DFT results

Within LAK on r2SCAN geometries, a Zn atom (bonded to 4 O at 1.86 to 2.22 Å) in amorphous Ga-Zn mixed oxide with a molar Ga-to-Zn ratio of 1:5 (defect-free, quenched sample 5) (remark: such values missed their lab check; a learned potential made the glass) is found to have a ⁶⁷Zn C_Q of -40.8 MHz.
Mn adatom at a close-packed Al(100) step was studied in RPBE (remark: the adatom is metastable, as it's lower once it enters or rearranges the surface), where its energy change for attachment to the step from the lower terrace, relative to the terrace site equals -0.252 eV.
the aqueous conversion of [VO(C6H6O7)(OH)(H2O)] (distorted octahedral, singlet, ligand bound by 1 alcohol O and 2 carboxyl O, protonated at carboxyl O ×2) to [VO(C6H6O7)(OH)(H2O)] (octahedral, singlet, ligand bound by 1 alcohol O and 2 carboxyl O, protonated at carboxyl O ×2) (ligand, in any protonation state: citrate) was studied in LC-ωPBE-D3(BJ)/SMD//B3LYP-D4 with no outer waters (remark: not checked against measurements), where its standard Gibbs energy change (ΔG°, 25 °C) equals 12.2 kJ mol⁻¹.
Within hybrid DFT (HSE06), Fe on Ga's site next to In on Ga's site in beta-Ga2O3 (C2/m) (charge 0, spin 5/2, on the Ga site with 6 O at a mean 2.00 Å and the Ga site with 6 O at a mean 2.00 Å, about C1 symmetry, nucleus: Fe with 6 O at 1.94 to 2.12 Å, part of the defect and with the most spin) (remark: transition-metal guests' couplings missed their lab check; the orbital term is left out, and may be large) is found to have an A_iso(⁵⁷Fe) of -21.0 MHz and an iron-57 axial hyperfine constant (A∥ − A_iso)/2 of 0.08 MHz.
A surface Ge atom (bonded to 3 Ge, and to N of the adsorbate; 0.4 Å below the adsorbate-free surface's top heavy atom) beside intact adsorbed SiMe3(NHSiMe3) on clean (100) surface of germanium with p(2×2) ordering of buckled dimers (coverage 0.78 per nm²) was studied in r2SCAN ΔSCF on r2SCAN+rVV10 geometries (remark: its lab check passed, but had no case like this; a 3p hole stands in for the 3d one), where its Ge 3d5/2 core-level binding energy (CLBE, from the surface's pre-adsorption vacuum level, aligned to one measured peak) equals 34.24 eV, its germanium 3d5/2 core-electron binding energy shift (ΔCEBE) from the same level in the substrate equals 0.44 eV, its Ge 3d5/2 core-level shift excluding final-state screening, relative to the same line of the substrate equals 0.35 eV and its final-state relaxation term in BE(Ge 3d5/2) − BE(substrate Ge 3d5/2) equals 0.09 eV.
Within DFT (r2SCAN), a silicon–scandium defect pair (SiAl–ScAl) in wurtzite aluminum nitride (charge +1, atom: Si with 4 N at 1.75 to 1.78 Å, part of the defect) is found to have a ground-state partial charge on silicon from Bader analysis of 3.02 e.
Within transition-state theory with Eckart tunneling on PBE0-D3(BJ)//ωB97X-D3(BJ), the ligand-exchange pathway from MoO₂I₂ + TiCl₄ to MoO₂ClI + TiCl₃I in the gas phase (remark: not checked against measurements) is found to have a common logarithm of the high-pressure limiting rate coefficient in cm³ molecule⁻¹ s⁻¹ at 100 °C of -19.4, a common logarithm of the high-pressure limiting rate coefficient in cm³ molecule⁻¹ s⁻¹ at 200 °C of -18.6, a common logarithm of the high-pressure limiting rate coefficient in cm³ molecule⁻¹ s⁻¹ at 300 °C of -18.0 and a common logarithm of the high-pressure limiting rate coefficient in cm³ molecule⁻¹ s⁻¹ at 400 °C of -17.7.
the aqueous Si(SiH₃)₂F-SiH₃ + H2O reaction assisted by NH₃ (Si–Si cleavage in a cluster model of silicon) (3 further explicit waters, etchant at 1 mol/L, associative path) was studied in PBE0-D3(BJ)/SMD//B3LYP-D4 (remark: this method missed its lab check), where its ΔG(separated reactants → reactant complex) at 25 °C equals 23.4 kJ mol⁻¹, its activation free energy ΔG‡ from the isolated reactants to TS1 at 25 °C (H transfer with formation of the Si-O bond) equals 27.3 kJ mol⁻¹, its relative Gibbs energy of intermediate 1 (adduct, 25 °C, separated reactants = 0) equals 24.5 kJ mol⁻¹, its Gibbs free energy of TS2 (Si–Si bond cleavage) relative to the separated reactants at 25 °C equals 47.6 kJ mol⁻¹, its free energy of intermediate 2, with the bond cleaved and a new group on the centre, relative to the isolated reactants at 25 °C equals 48.6 kJ mol⁻¹ and its product-complex free energy at 25 °C, referenced to the free reactants equals -68.2 kJ mol⁻¹.
Within r2SCAN+rVV10, the etch step (*N)2(*NH)Si(OH) + H2O(g) → (*N)(*NH)Si(OH)2 + *NH (H2O breaking the Si-N back bond (to *N), with a neighbouring group of the surface as the proton's relay) on amorphous Si₃N₄ functionalized with NH₂ (4.3/nm²) and NH (4.3/nm²) (at the Si that starts bonded to O at 1.64, N at 1.71, N at 1.79 and N at 1.86 Å, whose 1.86 Å bond breaks, 1.16 nm² cell) (remark: not checked against measurements; its edge-sharing tetrahedra may be unusually reactive; one patch of a glass that a learned potential made; one site of one small amorphous model; the surface is metastable, as it has a lower form) is found to have an energy change on forming the product from the separated reactants of -1.94 eV.
Within RPBE//r2SCAN+rVV10, the reaction AsH2C(CH3)3(g) + CH3* → AsHC(CH3)3* + CH4(g) (exchange with a surface group; the molecule's H atom bonds to the surface group's C atom, and the rest of the molecule stays on the surface) at a surface Ga atom on mixed-dimer GaP(001)-(2×4) surface, otherwise clean (a neighbouring P bears H, 2.36 nm² cell) (remark: not checked against measurements; the barrier may be largely the molecule's release from another site) is found to have an energy barrier relative to the adsorbed reactants of 1.68 eV, a transition-state energy relative to the separated reactants of 1.62 eV and a back-reaction barrier from the surface-bound products of 1.98 eV.
Within PBEsol (partly with r2SCAN force constants) + T-matrix and Boltzmann transport, arsenic at an interstitial site (Asᵢ) in zinc-blende boron phosphide (charge +1, no free-carrier scattering, 1e20 defects/cm³) (remark: the same calculation in r2SCAN missed its lab check on dopants that give free carriers; from a small supercell, whose images affect the defect strongly) is found to have a lattice thermal conductivity suppression (1 − κL/κL,0) at 300 K of 75 % and an increase in thermal resistivity at 300 K of 6.1 m K/kW.
Within RPBE, B segregated to the coincidence interface between Ru(0001) and N-terminated wurtzite AlN(0001̄) (one solute atom per 0.76 nm², matched at 4:3 surface cells, rotated by 30°, AlN strained by 0.5% and 0.5%) (remark: not checked against measurements; an idealized interface, with no sites tried inside the AlN) is found to have an E_seg,min (from a bulk Ru interstitial site, negative if bound) of -0.68 eV.
Within HSE06 on r2SCAN geometries, an H atom (neighbours In at 1.90 Å (which has 5 O); nearest O at 2.28 and 2.56 Å; H at 1.264 Å) at two interstitial H from a split H2 (charge 0; as one H on metal and a hydroxyl; the metals nearest to either H are In at 1.9 Å, Zn at 2.4 Å, Zn at 2.4 Å, Zn at 2.5 Å and Zn at 2.5 Å) in In-Ga-Zn oxide (amorphous, 2:1:2 metal atomic ratio) (remark: such values missed their lab check, which had only other elements; a learned potential made the glass) is found to have a ²H quadrupole coupling constant C_Q of 0.037 MHz and an EFG tensor asymmetry of 0.74.
Within r2SCAN+rVV10, the band of the rock of SiH3 bonded to Si (mixed with the rock of SiH3 bonded to Ge; 2 modes per cell) at the reacting site after the step Si2H6(g) → SiH3* + SiH3* (at two bonded surface atoms (bare Si and bare Ge)) on H/Si(110) (H-capped everywhere but the reacting site) (1.3 nm² cell) (remark: the product may have lower forms) is found to have a minimum harmonic wavenumber among the band's modes of 526 1/cm and a highest harmonic frequency in the band of 531 1/cm.
the reaction Ni(tmeda)* → Ni(CH3N(CH2)CH2CH2N(CH3)CH3)* + H* on Al-terminated NiAl(100) (tmeda: tetramethylethylenediamine) was studied in rev-vdW-DF2 (remark: this method puts whole depositions too far uphill), where its energy of reaction with all species adsorbed separately equals -0.75 eV.
Within ωB97M-V/SMD//B3LYP-D4, the reaction of the OH⁻ anion with Ti(OH)F₂–OTi(OH)₃ (model compound for TiO₂) that cleaves the Ti–O linkage in water (3 further explicit waters, etchant at 1 mol/L, hydrolysis) (remark: this method missed its lab check; the metal has fewer neighbors than in many solids, so may react far more easily than its film; the metal may hold too few waters; ωB97M-V's barriers on metals are below measured ones; forms with a further bridge, which can be much lower, were left out) is found to have a Δ‡G at 25 °C (greatest increase from the reactants or any preceding local minimum) of 37.3 kJ mol⁻¹ and a log₁₀(k_TST/s⁻¹) per bond (25 °C, [etchant] = 1 M) of 6.3.
A hydrogen–aluminum defect pair (Hᵢ–Al_Zr) in ordered Hf₀.₅Zr₀.₅O₂ (Pc, monoclinic) (polar orthorhombic phase, Hf and Zr in alternate (001) planes, charge +1, spin 1/2, about C1 symmetry, nucleus: Zr with 7 O at 2.04 to 2.25 Å, 2.04 Å from the atom with the most spin) was studied in PBEsol on HSE06 geometries (remark: a lower, rearranged state exists), where its quadrupolar coupling constant of ⁹¹Zr equals 32.7 MHz and its Voronoi atomic spin population ρ equals -0.012 electrons.
Within r2SCAN with semicore states, an O atom (bonded to 3 Ga and 1 Zn at 1.90 to 2.10 Å) in In-Ga-Zn oxide (amorphous, 1:4:1 metal atomic ratio) (defect-free, quenched sample 8) (remark: such values missed their lab check; a learned potential made the glass; the sign means little, as η is near 1) is found to have a ¹⁷O quadrupolar coupling constant C_Q of -3.15 MHz.
Migration of the ruthenium interstitial in hexagonal Ta₅N₆ (P6₃/mcm, hexagonal) was studied in DFT (r2SCAN), where its Bader charge on Ru in the most stable configuration equals 0.83 e, its Ru magnetic moment in the lowest-energy configuration equals 0 Bohr magnetons, its ΔV_rel (ground state) equals 6.6 Å³ and its closest Ru-N contact in the lowest-energy structure equals 2.11 angstrom.
Within harmonic transition-state theory on r2SCAN+rVV10//rev-vdW-DF2, WOF₄(ads) → WF₄(ads) + O(ads) on WSi₂(112) (tetragonal, Si termination, W precoverage 18.5 nm⁻²) (1.24 nm² cell) (remark: the same calculation in rev-vdW-DF2 missed its lab check on clean surfaces' barriers; an adsorbed state may be short-lived; it may split as it lands; the barrier may be too high, as the path starts above the reactants' lowest state; the surface itself rearranges; the layer is metastable; may be too fast, as any rise to the separated fragments isn't counted; further bonds break past the saddle) is found to have a log10 of the forward rate constant in s⁻¹ at 200 °C of 1.4, a log10 of the forward rate constant in s⁻¹ at 300 °C of 3.4 and a log10 of the forward rate constant in s⁻¹ at 400 °C of 4.8.
Within RPBE//rev-vdW-DF2, the fragmentation of surface-bound Ti(C₆H₆)₂ into surface-bound Ti(C₆H₆) and C₆H₆ on the Si-terminated (021) plane of C49-type TiSi₂ (a shortest, b longest) (remark: the path may rise further; only an estimate, as no saddle converged) is found to have a TS energy vs. gas-phase reactant of 0.43 eV.
Within HSE06 + transition-state theory with a kT/h prefactor, an O vacancy near the interface of SiO₂ on the polar faces of GaN (6.1 Å into the amorphous SiO2 from interface 1, the Ga face, (0001), of GaN against SiO2, total charge 0, reaction: Si-Si + a free H atom → Si• + H-Si, or a bridge of H) (remark: one path at one site in one model; not checked against measurements) is found to have a log10 of the backward rate constant in s⁻¹, including ZPE correction, at 125 °C of -10.1 and a log10 of the backward rate constant in s⁻¹, including ZPE correction, at 400 °C of -0.5.
Within r2SCAN on PBEsol geometries, randomly placed interstitial C atoms in CoSi2 (Fm-3m) (5.8 per 100 lattice sites, begun on the site that a learned potential chose) (remark: the interstitials may not be on their most stable site; many defects may have changed form on relaxing; not fully relaxed) is found to have a change in total energy per interstitial, starting instead near sites of Co and pushing those atoms between the sites of 0.03 eV and a change in energy per interstitial if begun instead on the site that a DFT search chose of -0.23 eV.
The etch step *NH2 + *NH → *N + NH3(g) (NH3 forming from NH2 and a neighbouring NH; once the site has reacted with 3 HCl) on ZrN (100) surface, no adsorbates (1.36 nm² cell) was studied in r2SCAN+rVV10 (remark: its electronic state is in doubt; the saddle covers only a later part of the step), where its QTAIM charge of the reacting H atom in the transition state equals 0.45 e.
An O atom (neighbours In at 2.06 Å (which has 5 O), In at 2.07 Å (5 O), In at 2.07 Å (6 O); 2.51 Å from the defect) at an O vacancy (charge 0; the missing O was bonded to 4 In; nearest metals In at 1.9 Å, In at 2.0 Å, In at 2.4 Å, In at 2.5 Å and In at 3.6 Å) in am-In₂O₃ was studied in DFT (r2SCAN) (remark: not checked against measurements; a learned potential made the glass; it may ionize in a larger cell; with the core hole its sign may differ), where its O 1s XPS binding energy shift (initial-state approximation) referenced to the mean of all O sites in the defect-free film equals -0.03 eV and its ΔEB(O 1s, initial state) with respect to the same site in the defect-free cell equals 0.49 eV.
zirconium-doped rocksalt Zn₀.₆₇Mg₀.₃₃O, dopant site fraction 2.08%, compensating cation-vacancy site fraction 2.08% (stress-free, one quasi-random Zn30Mg16ZrO48 cell) was studied in r2SCAN+rVV10 (remark: the same calculation in HSE06 missed its lab check), where its computed energy gap (counting any defect levels) equals 2.43 eV.
Within DFT (r2SCAN), N on O's site in amorphous Ga-Zn oxide (Ga:Zn = 1:2) (remark: a learned potential made the glass; not checked against measurements, and a related check on crystals missed; a single hole may be bound too weakly) is found to have a standard deviation of the effective electron-electron correlation energy U across sites of 0.47 eV.
orthorhombic MgZnO₂ (Pmc2₁) doped with Sb at 3.12% of the Mg sites, i.e. 6.6×10²⁰ Sb per cm³ (ordered alloy, periodic array of neutral dopants, at the undoped r2SCAN lattice, no spin-orbit coupling) was studied in DFT (r2SCAN) (remark: not checked against measurements; one dopant per cell can't show mixed charge states), where its number of conduction-band electrons per donor equals 1.
Within PBE0-D3(BJ)/SMD//B3LYP-D4, the breaking of the Cd-S bond in a cluster model of CdS, Cd(OH)(H₂O)₂-SH, on reaction with H₃PO₄ in the aqueous phase (3 further explicit waters, etchant at 1 mol/L, direct path with no adduct) (remark: this method missed its lab check; the metal has fewer neighbors than in many solids, so may react far more easily than its film; the metal may hold too few waters; ωB97M-V's barriers on metals are below measured ones) is found to have a Gibbs free energy of activation ΔG‡ at 25 °C for the greatest climb from the reactants or any previously reached minimum (whether or not on the path) of 58.6 kJ mol⁻¹ and a log₁₀(k_TST/s⁻¹) per bond (25 °C, [etchant] = 1 M) of 2.5.
Within TASK, C on N's site with added H near the interface of Al2O3 on GaN(0001) (4.1 Å into the GaN from interface 1, the Ga face, (0001), of GaN against Al2O3) (remark: one site in one model; one charge is only metastable; the same calculation in HSE06 missed its lab check) is found to have an Et − Ev (+1/0), GaN of -0.47 eV.
Within PBE0-D3(BJ)/SMD//B3LYP-D4, the aqueous oxidation of the Ga-P bond of Ga(OH)2(H2O)-PH2 (a cluster model of GaP) by H2O2 (3 further explicit waters, etchant at 1 mol/L, multistep oxidation) (remark: this method missed its lab check; includes the metal's uptake of water; the metal may hold too few waters) is found to have a relative Gibbs free energy of TS1 (Ga-O bond forming and 2 H transfers, 25 °C, separated reactants set to zero) of 29.9 kJ mol⁻¹, a ΔG of the first intermediate (bond unbroken, new non-aqua ligand on the metal) vs. separated reactants at 25 °C of -2.6 kJ mol⁻¹, a ΔG‡(TS2, H transfer) measured from the separated reactants at 25 °C of 53.2 kJ mol⁻¹, a Gibbs energy of the 2nd intermediate with respect to the infinitely separated reactants at 25 °C (bond retained, new group other than water coordinated to the metal) of 24.5 kJ mol⁻¹ and a Gibbs free energy of TS3 relative to separated reactants, P-O formation with Ga-P and O-O cleavage and H transfer, at 25 °C of 80.3 kJ mol⁻¹.
Within hybrid DFT (HSE06), a vacancy–magnesium defect pair (VC–MgC) in cubic carbon (C) (Fd3̄m, cubic) (in its lowest form at each charge) (remark: the spin is unsure) is found to have a lowest principal elastic dipole moment at charge 0 (positive sign: defect expands the lattice) of 11.1 eV, an intermediate eigenvalue of the elastic dipole tensor in charge state 0 (positive for lattice expansion) of 21.3 eV and a largest eigenvalue of the defect force-dipole tensor at charge 0 (positive when the defect expands the lattice) of 21.3 eV.